Simulation summary

| Crystal | Symmetry | System | Functional | Remark | Highest zone-center phonon frequency [cm⁻¹] | experimental value |
|---|---|---|---|---|---|---|
| ZrGeSi4N8 | Pm | - | PET-OMat-S (machine-learned potential) | without LO-TO splitting | 1037 | - |
| MoZrS4 | P-6m2 | -1.6% isotropic strain within the (0001) plane | PBE+D3(BJ) | without LO-TO splitting | 436 | - |
| zinc blende AlP | - | uniaxial [001] strain of +1.5%, laterally clamped | DFT-LDA | without LO-TO splitting | 433 | unstrained AlP (F-43m): zone-centre TO phonon 54.6 meV (300 K) |
| HfSSe | P3m1 | uniaxial [1-100] strain of +1.5%, laterally clamped | PET-OMAD-S+D3(BJ) (machine-learned potential) | without LO-TO splitting | 303 | - |
| AgCu3O2 | R-3m | - | vdW-DF-cx | without LO-TO splitting | 624 | - |
| Al3BP4 | P-43m | - | DFT (PBE) | without LO-TO splitting | 563 | - |
| ordered Sc0.5Al0.5N | R-3m | - | DFT (r2SCAN) | without LO-TO splitting | 762 | - |
| WO3 | P-42_1m | +0.5% strain applied along the [110] axis | DFT (PBEsol) | without LO-TO splitting | 1034 | - |
| ordered MgS0.8Se0.2 | R3m | - | PET-MAD-S 1.6 (machine-learned potential) | without LO-TO splitting | 410 | - |
| ordered In0.5Ga0.5S | P6_3mc | - | optB88-vdW | without LO-TO splitting | 314 | - |
| LaKNBr | R3m | - | PET-OMat-S+D3(BJ) (machine-learned potential) | without LO-TO splitting | 376 | - |
| SnLi2Pb | Fm-3m | +3% [110]/[001] shear strain | DFT (PBE) | without LO-TO splitting | 274 | - |